First-principles data

cubic VSi in P2₁3, #198 by GGA-PBEsol → average DOS within approximately ±0.2 eV of the Fermi level 0.496 states/eV per atom, G_VRH 90.94 GPa, isotropic Young's modulus in the Voigt–Reuss–Hill (VRH) scheme 235.6 GPa, C11 329.4 GPa, C12 123.3 GPa, C44 83.68 GPa
V3Si in Pm-3m by AM05 → average DOS within approximately ±0.2 eV of the Fermi level 1.384 states/eV per atom, mean carrier speed at the Fermi energy 1.810 10⁵ m/s
tetragonal NbRh₃Al₂ in P4/mmm, #123 by GGA-PBEsol → average DOS within approximately ±0.2 eV of the Fermi level 0.344 states/eV per atom, G_VRH 118.4 GPa, isotropic Young's modulus in the Voigt–Reuss–Hill (VRH) scheme 302.3 GPa, C11 390.6 GPa, C12 123.5 GPa, C13 161.5 GPa
rhombohedral Zr₄CN₃ in R3̄m, #166, P = 3 GPa by AM05 → average DOS within approximately ±0.2 eV of the Fermi level 0.303 states/eV per atom
tetragonal La₃RuZn₂ in P4/mmm, #123, -1.6% biaxial strain parallel to (001) by OFR2 → average DOS within approximately ±0.2 eV of the Fermi level 0.999 states/eV per atom, E_strain 3.770 meV atom⁻¹, average in-plane stress (σxx + σyy)/2 (tensile > 0) -1.143 GPa
orthorhombic PtRh₃ in Pmm2, #25 by r²SCAN → average DOS within approximately ±0.2 eV of the Fermi level 1.827 states/eV per atom, mean carrier speed at the Fermi energy 3.123 10⁵ m/s, direction-averaged Drude plasma frequency 7.404 eV, ρ × λ (directional average) 3.899 10⁻¹⁶ Ω m²
TaWSe2Te2 in P3m1, +1% biaxial strain in the (0001) plane by N12-SX → average DOS within approximately ±0.2 eV of the Fermi level 0.340 states/eV per atom
orthorhombic CrNi₅ in Cmmm, #65 by HSEsol (remark: doubtful: the cell isn't fully relaxed) → average DOS within approximately ±0.2 eV of the Fermi level 0.359 states/eV per atom, spin polarization near the Fermi level -9.31 %, maximum atom-resolved spin moment 3.223 μ_B
TiTaNb2N4 in P4mm, on the lattice of HfTaNb2N4 by r²SCAN → average DOS within approximately ±0.2 eV of the Fermi level 0.458 states/eV per atom
orthorhombic Fe₂Ni in Cmmm, #65 by PBEsol+SOC → average DOS within approximately ±0.2 eV of the Fermi level 1.077 states/eV per atom, maximum atom-resolved spin moment 2.392 μ_B, highest atom-resolved orbital moment mL in absolute value 0.052 μ_B
tetragonal Ni₂B in I4/mcm, #140 by MS1 → average DOS within approximately ±0.2 eV of the Fermi level 0.577 states/eV per atom
Sr2BaAl in P4mm by HISS → average DOS within approximately ±0.2 eV of the Fermi level 0.597 states/eV per atom, mean carrier speed at the Fermi energy 3.572 10⁵ m/s, G_VRH 11.50 GPa, isotropic Young's modulus in the Voigt–Reuss–Hill (VRH) scheme 27.70 GPa, C11 32.92 GPa, C12 5.96 GPa
trigonal LaInSi₂ in P3̄m1, #164, -3% biaxial strain parallel to (112̄0) by r2SCAN+SOC → average DOS within approximately ±0.2 eV of the Fermi level 0.297 states/eV per atom, E_strain 16.69 meV atom⁻¹, average in-plane stress (σxx + σyy)/2 (tensile > 0) -3.737 GPa
hexagonal NbS in P6̄m2, #187, +1% biaxial strain parallel to (101̄0) by r2SCAN+rVV10 → average DOS within approximately ±0.2 eV of the Fermi level 0.608 states/eV per atom, mean carrier speed at the Fermi energy 5.763 10⁵ m/s, E_strain 3.348 meV atom⁻¹, average in-plane stress (σxx + σyy)/2 (tensile > 0) 3.602 GPa
rhombohedral LaCuO₃ in R3̄c, #167, -1.5% biaxial strain parallel to (101̄0), zero out-of-plane strain by HSE → average DOS within approximately ±0.2 eV of the Fermi level 0.102 states/eV per atom, E_strain -7.076 meV atom⁻¹, average in-plane stress (σxx + σyy)/2 (tensile > 0) -8.504 GPa
tetragonal CaZn₂GaSi in I4̄m2, #119, using the CaZn₂AlSi cell parameters by GAM → average DOS within approximately ±0.2 eV of the Fermi level 0.166 states/eV per atom
CaMgZn2Al in I-4m2, +1.5% biaxial strain in the (001) plane, other dimensions held by DFT-LDA → average DOS within approximately ±0.2 eV of the Fermi level 0.502 states/eV per atom
rhombohedral CuNiSn₄ in R3̄m, #166 by GGA-PBEsol → average DOS within approximately ±0.2 eV of the Fermi level 0.362 states/eV per atom, G_VRH 22.38 GPa, isotropic Young's modulus in the Voigt–Reuss–Hill (VRH) scheme 61.69 GPa, C11 114.4 GPa, C12 63.62 GPa, C13 75.96 GPa
tetragonal LaCu₂GaGe in I4mm, #107, using the LaRh₂GaGe cell parameters by OFR2 → average DOS within approximately ±0.2 eV of the Fermi level 0.379 states/eV per atom
tetragonal CoNi₅ in P4/mmm, #123, uniaxial [110] strain of -0.8% by HSE03 → average DOS within approximately ±0.2 eV of the Fermi level 0.431 states/eV per atom, spin polarization near the Fermi level -55.68 %, maximum atom-resolved spin moment 2.208 μ_B
B1 InN, [111] axis strained by +1%, remaining dimensions unchanged by LDA+SOC → average DOS within approximately ±0.2 eV of the Fermi level 0.060 states/eV per atom
tetragonal ZrTiZn in P4/nmm, #129, using the ZrTiCu cell parameters by r²SCAN → average DOS within approximately ±0.2 eV of the Fermi level 0.997 states/eV per atom, direction-averaged Drude plasma frequency 3.870 eV, Drude plasma frequency for light polarized in the basal plane 4.316 eV, ωp ∥ c 2.772 eV, ρ × λ (directional average) 10.84 10⁻¹⁶ Ω m², product of resistivity and electron mean free path in the ab plane 8.813 10⁻¹⁶ Ω m²
A15 Zr3Au in Pm-3n by DFT-LDA → average DOS within approximately ±0.2 eV of the Fermi level 1.063 states/eV per atom
InAuSn in F-43m, on the lattice of InNiSn by r²SCAN → average DOS within approximately ±0.2 eV of the Fermi level 0.229 states/eV per atom, mean carrier speed at the Fermi energy 11.99 10⁵ m/s, direction-averaged Drude plasma frequency 6.735 eV, ρ × λ (directional average) 13.93 10⁻¹⁶ Ω m²